We ran TASK on r2SCAN geometries on the antiphase domain boundary on (110) in zinc sulphide in F-43m (after in-plane rigid-body translation from the ideal structure, 3% compressive strain normal to the plane, including work against the constant stress, fault spacing 30 Å) (remark: not checked against measurements) and found that its calculated band gap without the fault is 3.888 eV.